Calculated properties

Calculations on Hg1 Se1 Ta8 (P4mm) (compare: mixture) with GGA-PBE yield a band gap in PBE of 0.00 eV.
With HSE, we obtain for LiOH·H₂O (C2/m) a theoretical band gap of 6.62 eV.
With r²SCAN, we obtain for Mg3 Ni2 Sc2 (Cmmm) a density of 3.47 g/cm³, an energy above competing phases of -8 meV/atom, a cohesive energy of 3.49 eV/atom and a states at Fermi level of 0.49 per eV per atom.
With r²SCAN+rVV10, we obtain for Zr3O4TeS (I4mm) an energy of formation of -2.96 eV per atom.
With r²SCAN, we obtain for Ni3 V1 (P6₃/mmc) a theoretical band gap of 0.00 eV.
Calculations on As1 Cs1 Zn1 (P6₃/mmc) with HSE yield a theoretical band gap of 1.13 eV.
With r²SCAN, we obtain for Au1 Cs1 F4 (Immm) a bulk modulus of 22 GPa.
Calculations on Li1 N1 Sn1 (P6₃mc) with optB86b-vdW yield a density of 4.99 g/cm³.
With r²SCAN, we obtain for Si1 Yb1 Zn1 (P6₃/mmc) an energy of formation of -0.59 eV per atom.
Calculations on O3 Pb2 (P6₃22) with HSE yield a theoretical band gap of 2.74 eV.
Calculations on Cr1 I6 Li3 (C2/m) with r²SCAN with spin-orbit coupling, self-consistent yield a self-consistent anisotropy constant K in r2SCAN of 0.17 MJ/m³ and a self-consistent anisotropy energy per magnetic atom in r2SCAN of 0.326 meV.
With r²SCAN, we obtain for Al1 La1 Pt1 (P6₃/mmc) a net moment of 0.00 μB per atom.
With GGA-PBE, we obtain for Cu1 Hf2 Ir5 (P4/mmm) an energy of formation of -0.68 eV per atom.
Calculations on Cl2 O6 Te5 Th6 (I4mm) with HSE yield a theoretical least direct gap of 0.75 eV.
Calculations on B2 Fe1 W2 (Immm) with r²SCAN yield an energy of formation of -0.36 eV per atom.
With r²SCAN, we obtain for Cr1 Mg2 N4 Sr1 (I4̄2m) a net moment of 0.00 μB per atom.